First-principles data

compound & symmetry & case & functional & complex binding energy for Sc$_\text{Hf}^{-}$ + Sr$_\text{Hf}^{2-}$ -> (Sc$_\text{Hf}$–Sr$_\text{Hf}$)$^{3-}$ (positive if bound) [eV] \\
\hline
monoclinic hafnia & P2$_1$/c, monoclinic & scandium replacing hafnium adjacent to strontium replacing hafnium (ScHf–SrHf) & r2SCAN meta-GGA & -0.32 \\